* 4H-SiC(11-20) with 3.7 H per nm² adsorbed onto the initially bare surface, reaction 1/2 H2(g) → H(surface), 1.07 nm² cell: r²SCAN+rVV10 (remark: this method missed its lab check on metals) coverage-averaged reaction energy, 0 → this coverage -1.28 eV, average ΔE of reaction over the coverage range from 1.9 per nm² to the present coverage -1.30 eV
* V_O with added N near the a-HfO2/a-InGaZn4O7 interface, 1.8 Å into the amorphous InGaZn4O7 from interface 1: HISS (remark: one site in one model; shallow levels aren't counted; the defect moves or rebonds away from this site; includes a wider rearrangement of the stack; a more oxidized form may be more stable; its depth differs with its charge) stable charge state q at E_F = E_V (amorphous InGaZn4O7) 5 e
* adlayer of OH on Al/Cu-terminated θ-CuAl2(101), 1.41 nm² cell: rev-vdW-DF2 (remark: not checked against measurements; the surface itself rearranges; lies above a mixture of thinner and denser layers in rev-vdW-DF2) average formation energy per adsorbate at a coverage of 2.1 nm⁻², relative to gas-phase H2O and H2 -1.25 eV, average formation energy per adsorbate at a coverage of 4.3 nm⁻², relative to gas-phase H2O and H2 -1.27 eV, average formation energy per adsorbate at a coverage of 6.4 nm⁻², relative to gas-phase H2O and H2 -1.30 eV
* bare θ-TaN(0001), ending in Ta, surface Ta atom (bonded to H and 3 N, and to C of the adsorbate; level with the adsorbate-free surface's top heavy atom) beside reacted SiMe3(NMe2) (split into C4H12NSi (on Ta), CH2 (on Ta) and H (on Ta)), coverage 1.12 per nm²: r²SCAN+rVV10 (remark: the surface is metastable, as it has a lower form; other products may be lower) tantalum–hydrogen bond length 1.99 Å, d_min(Ta–N) 2.24 Å, longest Ta–N bond length 2.26 Å, tantalum–carbon bond distance to the adsorbate 2.17 Å
* the reaction CH3CH2OH* → CH2CH2OH* + H* on Rh(111) precovered with 1.3 hfac per nm², 1.57 nm² cell, hfac: hexafluoroacetylacetonate: RPBE//rev-vdW-DF2 (remark: any barrier to entering the layer is left out) E_TS − E(gas-phase reactant) 0.71 eV
* pristine iridium (111) substrate, surface Ir atom (bonded to 9 Ir, and to Ga of the adsorbate; level with the adsorbate-free surface's top heavy atom; one of 3 alike) beside reacted GaEt3 (split into C2H5Ga (on Ir) and 2 × C2H5 (on Ir)), coverage 0.98 per nm²: PBEsol ΔSCF on r²SCAN+rVV10 geometries (remark: its lab check passed, but had no case like this; other products may be lower) E_B(Ir 4f7/2) (E_F = 0, calibrated to one experimental line) 60.31 eV, iridium 4f7/2 core-electron binding energy shift (ΔCEBE) from the same level in the substrate -0.50 eV
* amorphous Al2O3/amorphous InGa3Zn2O8 heterostructure, O atom (bonded to 2 Ga at 1.85 to 1.89 Å and 1 Zn at 2.05 Å; 4.7 Å from the defect's centre; 1.0 Å into the amorphous InGa3Zn2O8 from the interface) at N on O's site with added H (charge 0; 1.0 Å into the amorphous InGa3Zn2O8 from the interface) in a stack: r²SCAN ΔSCF on HSE06 geometries (remark: atoms' shifts narrowly missed their lab check; one small model of the interface) ΔBE(O 1s) vs. the interior mean of defect-free amorphous InGa3Zn2O8 -0.17 eV
* cleavage of adsorbed cyclo[CH(SiI)CHCHCHCH] into adsorbed cyclopentadienyl and adsorbed SiI on the mixed Co/Si-terminated CoSi2(110) surface: rev-vdW-DF2 (remark: not checked against measurements) ΔE of reaction with adsorbates at infinite separation -0.39 eV
* bond scission in adsorbed SiClF3 yielding SiF3* + Cl* on the Ni/Si termination of NiSi(010) (Miller indices for b < a < c): rev-vdW-DF2 Si–Cl distance in the transition state, breaking bond 2.15 Å, transition-state imaginary-mode wavenumber with immobile slab atoms, sign dropped 96 cm-1, transition-state net Bader charge of the adsorbate -0.25 e, ZPE(TS) − ZPE(reactant state) -0.03 eV
* HfO2 [Pca21], C on O's site next to Si on Hf's site, charge +1, at a 4-fold site of O, C1 symmetry, local vibrational mode: the 4th highest of 4: r2SCAN (remark: its lab check passed, but had no case like this; may lie within the host's longitudinal optical band) vibrational frequency in the harmonic approximation 820 cm-1, harmonic LVM frequency (defect carbon as ¹³C instead of ¹²C) 816 cm-1, harmonic vibrational frequency with silicon-30 substituted for the defect's silicon-28 atom 812 cm-1
* bilayer of GaSe-type GaInSe2 (Se-Ga-In-Se from the bottom) on ZrSe2 in AbC BaaB stacking, sites lettered from the bottom, anions in capitals, strained to a common lattice: HSE06-D3(BJ) on r²SCAN+rVV10 geometries (remark: not checked against measurements) electrostatic potential of the top vacuum region relative to the bottom one -335.1 mV
* bare Co(0001), reaction W(CO)5* → W(CO)4* + CO* (further dissociation; following W(CO)6 → W(CO)5* + CO*; the grafted W is bonded to three Co of the surface), 0.84 nm² cell: transition-state theory on r²SCAN+rVV10 (remark: not checked against measurements; the saddle may be that of another motion) lg(k/s⁻¹), path start → TS, at 100 °C 7.5, lg(k/s⁻¹), path start → TS, at 200 °C 8.7, lg(k/s⁻¹), path start → TS, at 300 °C 9.5, lg(k/s⁻¹), path start → TS, at 400 °C 10.1
* diamond-cubic germanium, complex of a substitutional N atom and a substitutional Sn atom (N_Ge–Sn_Ge), in its lowest form at each charge: r2SCAN Ω_rel at q = 0 -11.3 Å3, biaxial strain coefficient of the formation energy, (001) plane, tensile strain positive, charge state q = 0 66 meV/%, minimum ∂E_form/∂ε over orientations, uniaxial tension along [110] with lateral relaxation, charge state 0 31 meV/%, maximum ∂E_form/∂ε over orientations, uniaxial tension along [110] with lateral relaxation, charge state 0 34 meV/%
* In2O3 (cubic, Ia-3) with 4.17% Br occupancy of the O sublattice (1.9×10²¹ cm⁻³), periodic array of neutral dopants, at the undoped r2SCAN lattice, no spin-orbit coupling: TASK on r²SCAN geometries (remark: not checked against measurements) E_F − E_C (undoped host with the same number of electrons in jellium) 1.611 eV
* aqueous-phase Si–O bond cleavage of Si(NH2)(OH)2–OSiH3 (silicon oxynitride cluster) by HF alongside HCl, 3 further explicit waters, etchant at 1 mol/L, its parts already together, associative path: PBE0-D3(BJ)/SMD//B3LYP-D4 (remark: this method missed its lab check) Gibbs free energy of the product complex relative to the separated reactants at 25 °C -33.4 kJ/mol
* the gas-phase protolysis ZrF3I + HI → ZrF2I2 + HF: ωB97M-V//ωB97X-D3(BJ) (remark: this method missed its lab check on transition metals' reaction enthalpies) reaction enthalpy ΔH_r (298 K) 43.3 kJ/mol, ΔG_r at 1 bar and 100 °C 45.0 kJ/mol, ΔG_r at 1 bar and 200 °C 45.8 kJ/mol, ΔG_r at 1 bar and 300 °C 46.7 kJ/mol, ΔG_r at 1 bar and 400 °C 47.6 kJ/mol
* bare α-Al2O3 (0001) slab, one impact of a neutral 25 eV Ar atom, incident along the normal, on a line that passes 0.74 Å from O 0.1 Å below the top and 1.36 Å from Al at the top, slab at 0 K, depths below the host's highest atom, negative above it: r²SCAN molecular dynamics (remark: the total energy wasn't well conserved; one trajectory, not a mean) projectile's kinetic energy 72 fs into the simulation 1.81 eV, projectile's kinetic energy 90.6 fs into the simulation 2.41 eV, projectile's kinetic energy 109.1 fs into the simulation 2.66 eV, projectile's kinetic energy 126.5 fs into the simulation 2.79 eV, projectile's kinetic energy 142.9 fs into the simulation 2.80 eV
* hydroxylated beta-Ga2O3 (010) surface with 5.8 terminal and 5.8 bridging OH groups per square nanometre, reaction O-ZnMe* + H2O → O-Zn(OH)* + CH4 (co-reactant's ligand exchange; following O-H* + ZnMe2 → O-ZnMe* + CH4; the grafted Zn is bonded to one O and two OH of the surface), 1.37 nm² cell: rev-vdW-DF2//r²SCAN+rVV10 (remark: not checked against measurements) energy of adsorption before reaction, with negative values for bound states -0.74 eV, energy of reaction between isolated reactants and isolated products 0.07 eV, reaction energy ΔE, separated reactants → separated products, at the most favorable site found -0.98 eV, ΔE_rxn from the separated reactants to the adsorbed products, prior to desorption -0.14 eV, desorption energy of the gaseous product 0.21 eV
* monoclinic zirconium dioxide [No. 14], complex of a Hf-for-Zr substitution and a Ti-for-Zr substitution (Hf_Zr–Ti_Zr), charge -2, spin 1, about C1 symmetry, nucleus: Zr with 7 O at 1.98 to 2.32 Å, 3.93 Å from the atom with the most spin: HSE06 (remark: not checked against measurements) ⁹¹Zr quadrupole coupling constant C_Q -33.2 MHz, EFG asymmetry (V_xx − V_yy)/V_zz 0.60
* substitutional Ir on the Ti site in amorphous Ti47N33O20, mean over sites: r2SCAN (remark: not checked against measurements; a learned potential made the glass; some hops don't start from their lowest state; only 2 sites gave a value; sites were chosen for an easy hop of the host's atom) binding energy to a neighboring Ti vacancy (positive = attractive) -0.01 eV, activation energy of the vacancy hop relative to that of Ti itself (difference in barriers minus vacancy binding) 0.19 eV
* solid C4HF10Sb (SMILES FC(F)(F)[C](F)(F)[SbH][C](F)(F)C(F)(F)F), molecular crystal, space group P21/c, 4 formula units per primitive cell, an ordered model of a disordered crystal: r²SCAN+rVV10//rev-vdW-DF2 (remark: the same calculation in rev-vdW-DF2 missed its lab check on differences between like compounds) ΔE_sub (static, no vibrations) 75.0 kJ/mol, sublimation enthalpy ΔH_sub at 298 K 70.3 kJ/mol
* amorphous phase of CaMgSi2O6, reaction Ca-O + H2 → Ca-H + H-O of one molecule with one Ca-O bond, at one 2.36 Å bond picked as typical, with the attacked Ca bonded to 6 O, and the leaving O to 1 Si, 1 Mg and 1 Ca at angles of 104° and 129° to the bond: r²SCAN+rVV10 (remark: a learned potential made the glass; the attacked bond doesn't fully break) ZPE correction to the barrier measured from the separated reactants (free gas and empty glass) 0.15 eV
* CH3C(O)CHC(CH2)O(ads) → CH3C(O)CHCCH2(ads) + O(ads) on Si-terminated PtSi(011), axes b < a < c, at an Si precoverage of 15.8 nm⁻², 1.58 nm² cell: rev-vdW-DF2 (remark: this method missed its lab check on clean surfaces' barriers; the surface itself rearranges; the layer rearranges into a higher form than its reference, and a lower one may exist; the search may have missed a lower arrangement of the layer; the barrier may be too low, as DFT didn't follow the whole path; the clean surface was searched harder than the layer) change in apparent activation energy relative to the clean surface, both measured from the gas phase -0.25 eV
* (O2)_i in a-InGaO (In:Ga = 3:1), mean over sites beside voids: HSE06 (relaxed in HSE06) (remark: a learned potential made the glass; not checked against measurements, and a related check on crystals missed) charge-state transition level (0/-1) under the CBM 0.60 eV, charge-state transition level (-1/-2) under the CBM 0.26 eV